## VSiSb (P4/nmm), molybdenum substituting for vanadium (Mo_V), substitution level 1/8
WC results
density of states within about 0.4 eV of the Fermi level: 0.329 states/eV per atom

## Ti3Ag2Al (P4/mmm)
HSEsol results
remark: doubtful: the cells may be in different spin or electronic states, so their differences needn't come from the stated change
density of states within about 0.4 eV of the Fermi level: 0.548 states/eV per atom

## SnSTe (I41md), neutral sulfur-site vacancy (VS), 24-atom supercell
HSE06 results
remark: doubtful: the cells may differ in a second way, such as a distortion that only some of them made, so their differences needn't come from the stated change
density of states within about 0.4 eV of the Fermi level: 0.114 states/eV per atom

## Ti3Ag2 (I4/mmm)
LDA results
density of states within about 0.4 eV of the Fermi level: 1.120 states/eV per atom

## Ga6N2As3Sb (Pmm2)
r²SCAN+SOC results
density of states within about 0.4 eV of the Fermi level: 0.067 states/eV per atom

## Pd4Pt4In (I4/mmm)
HISS results
density of states within about 0.4 eV of the Fermi level: 0.574 states/eV per atom
energy of mixing from Pt8In and Pd8In in the I4/mmm structure: -25.94 meV/atom

## VMo6 (R-3m), neutral V-on-Mo antisite (next to 8 Mo), 28-atom cell
r²SCAN results
density of states within about 0.4 eV of the Fermi level: 0.521 states/eV per atom

## Y5Sc3 (P4mm), neutral scandium self-interstitial (Sc_i), 32-atom supercell
r²SCAN+SOC results
density of states within about 0.4 eV of the Fermi level: 1.589 states/eV per atom

## Y10In3Sn3 (P-62m), neutral indium-site vacancy (VIn), 32-atom supercell
HSE12 results
density of states within about 0.4 eV of the Fermi level: 0.425 states/eV per atom

## Mg2Pt6B (P4/mmm), neutral magnesium-site vacancy (VMg), 36-atom supercell
PBEsol results
density of states within about 0.4 eV of the Fermi level: 0.603 states/eV per atom

## LaY3Ga4 (P4/mmm)
MS-PBEl results
density of states within about 0.4 eV of the Fermi level: 0.508 states/eV per atom

## Nb2PdAl3 (P63/mmc), hafnium substituting for niobium (HfNb), substitution level 1/12
r²SCAN results
density of states within about 0.4 eV of the Fermi level: 0.451 states/eV per atom

## BaIr2Sn2 (Cmme), germanium substituting for tin (GeSn) (4-fold site), substitution level 1/12
r²SCAN+SOC results
density of states within about 0.4 eV of the Fermi level: 0.547 states/eV per atom

## ordered Sc5Sn0.5Si0.5Se4 (P4/m)
r²SCAN results
density of states within about 0.4 eV of the Fermi level: 0.486 states/eV per atom
energy of mixing from Sc5SnSe4 and Sc5SiSe4 in the I4/m structure: 0.848 meV/atom

## In5NAs4 (Imm2), mercury substituting for indium (HgIn) (next to 2 N), substitution level 1/15
LDA results
density of states within about 0.4 eV of the Fermi level: 0.262 states/eV per atom

## PdCu3N (Pm-3m)
PBEsol results
density of states within about 0.4 eV of the Fermi level: 0.126 states/eV per atom

## AgCuSb (P4/nmm), arsenic substituting for antimony (AsSb), substitution level 1/8
HSE06 results
density of states within about 0.4 eV of the Fermi level: 0.260 states/eV per atom

## delta′-NbN (P63/mmc)
HSE06 results
density of states within about 0.4 eV of the Fermi level: 0.146 states/eV per atom

## Ca2AuGa (Fm-3m), cadmium substituting for gallium (CdGa), substitution level 1/8
PBEsol results
density of states within about 0.4 eV of the Fermi level: 0.572 states/eV per atom

## Sc3In2Se6 (C2/m)
r²SCAN+SOC results
density of states within about 0.4 eV of the Fermi level: 0.251 states/eV per atom

## MgScPt4Si2 (Amm2), neutral Pt-on-Si antisite (6-fold site), 24-atom cell
r²SCAN results
density of states within about 0.4 eV of the Fermi level: 0.368 states/eV per atom

## δ-Al3Ni2 (P-3m1)
r²SCAN results
density of states within about 0.4 eV of the Fermi level: 0.257 states/eV per atom

## Co7Al (Fm-3m), neutral aluminum-site vacancy (VAl), 32-atom supercell
r²SCAN results
density of states within about 0.4 eV of the Fermi level: 0.815 states/eV per atom
spin polarisation near the Fermi level: -64.37 %
net spin moment of the cell: 48.27 μB
largest spin moment on one atom: 1.926 μB

## Ti4Nb3Pd (Pmmm), neutral niobium-site vacancy (VNb) (8-fold site), 32-atom supercell
r²SCAN results
density of states within about 0.4 eV of the Fermi level: 1.264 states/eV per atom

## Mg3Y3Pt2Cu (P31m)
r²SCAN results
density of states within about 0.4 eV of the Fermi level: 0.695 states/eV per atom

## Sc4AgCu (P4/mmm)
HSEsol results
density of states within about 0.4 eV of the Fermi level: 0.750 states/eV per atom
spin polarisation near the Fermi level: 7.91 %
largest spin moment on one atom: 0.436 μB

## Pt6PdSn (P4/mmm), neutral palladium-site vacancy (VPd), 32-atom supercell
HSE06 results
density of states within about 0.4 eV of the Fermi level: 0.727 states/eV per atom

## Sc3RhIn3Sn2 (P31m), neutral Sn vacancy, 27-atom cell
MS0 results
density of states within about 0.4 eV of the Fermi level: 0.452 states/eV per atom

## Nb3S4 (P63/m), fluorine substituting for sulfur (FS) (6-fold site), substitution level 1/16
TM results
density of states within about 0.4 eV of the Fermi level: 0.440 states/eV per atom

## Pt4PdCu4 (I4/mmm), neutral interstitial hydrogen atom (H_i), 27-atom supercell
SCAN+rVV10 results
density of states within about 0.4 eV of the Fermi level: 0.706 states/eV per atom

## L12 PdCu3, gold substituting for copper (AuCu), 3.7% Au substitution
r²SCAN+SOC results
density of states within about 0.4 eV of the Fermi level: 0.342 states/eV per atom

## Sn5Ge3Si4 (Pm), P substituting for Si (next to 2 Ge and 2 Si), 1 in 8
r²SCAN+SOC results
density of states within about 0.4 eV of the Fermi level: 0.154 states/eV per atom